α-cristobalite SiO₂(101) surface with 4.9 single silanol groups per nm², band of the bend of OH bonded to Si (mixed with the Si-O stretch of OH bonded to Si; the lower in wavenumber of 2 such; one mode per cell) at the reacting site before the step Hf-O-H* + AlMe3 → Hf-O-AlMe2* + CH4 (earlier: HfCl4 binds at O-H and loses Cl as HCl, then H2O replaces the grafted group's Cl with OH, releasing HCl (three times)), A_cell = 1.6 nm² by DFT-PBEsol (remark: such values missed their lab check in r2SCAN+rVV10) -> harmonic vibrational wavenumber ν̃ 991 cm-1
Si(100)-(2×1), with one OH and one H on each dimer, and every OH on the same side of the row, band of the Si-O stretch of OH bonded to Si (2 modes per cell) at the reacting site before the step O-H* + MoO2Cl2 → O-MoO2Cl* + HCl, 1.2 nm² cell by DFT-PBEsol -> intensity-weighted mean harmonic frequency 797 cm-1
(0001)-oriented β-Si₃N₄ with 6.0 NH₂ and 6.0 NH surface species per nm², band of the bend of CH bonded to two C and Ru (mixed with the C-C stretch of CH bonded to two C and Ru; the highest in wavenumber of 4 such; one mode per cell) at the reacting site after the step N-H* + Ru(EtCp)(dmpd) → N-Ru(EtCp)* + Hdmpd (dmpd = 2,4-dimethylpentadienyl), A_cell = 1.5 nm² by r2SCAN+rVV10 (remark: such values missed their lab check in r2SCAN+rVV10; the product may have lower forms) -> harmonic vibrational wavenumber ν̃ 1412 cm-1